Task: estimate the r2SCAN result for Zr2RuSi2 (space group C2/m).
Answer: imaginary dielectric function ε_2 (interband only) at 0.5 eV 42, imaginary dielectric function ε_2 (interband only) at 0.75 eV 43, imaginary dielectric function ε_2 (interband only) at 1 eV 30, imaginary dielectric function ε_2 (interband only) at 1.25 eV 25, imaginary dielectric function ε_2 (interband only) at 1.5 eV 19 and imaginary dielectric function ε_2 (interband only) at 2 eV 20

Q: What does r2SCAN give for Y8Pd2Zn (space group C2/m)?
A: The Y–Pd nearest-neighbor distance is 2.77 Å and the Y–Zn nearest-neighbor distance is 3.07 Å.

Q: What does r2SCAN give for YPdIn5 (space group P4/mmm)?
A: The cell volume per atom is 23.3 Å3/atom.

Task: estimate the r2SCAN+rVV10 result for C6H16BrN (space group P2_1).
Answer: ΔE_f -0.26 eV per atom

Task: estimate the r2SCAN result for Sc4Rh2CuAg (space group R-3m).
Answer: imaginary dielectric function ε_2 (interband only) at 3 eV 9.5 and imaginary dielectric function ε_2 (interband only) at 5 eV 11

Task: estimate the r2SCAN result for Mg2Ga3Al2 (space group P-1).
Answer: shear modulus of elasticity 13.1 GPa, tensile modulus 36.6 GPa, transverse contraction ratio 0.40, density ρ 4.07 g cm⁻³, bulk modulus of elasticity 59.9 GPa and universal elastic anisotropy index 3.3

Q: What does r2SCAN+rVV10 give for BaIn3Bi (space group I4mm)?
A: The ħω_p is 3.83 eV, the root mean square (RMS) electron velocity on the Fermi surface is 6.85 ×10⁵ m/s, the product of resistivity and mean free path is 26.4 ×10⁻¹⁶ Ω m², the ω_p,min is 3.38 eV, the largest principal plasma frequency is 4.60 eV and the ρλ product along the best axis is 19.5 ×10⁻¹⁶ Ω m².

Q: What does r2SCAN+U give for Cs4Ni3O6 (space group P-1)?
A: The Ni–O nearest-neighbor distance is 1.79 Å and the Cs–O nearest-neighbor distance is 2.90 Å.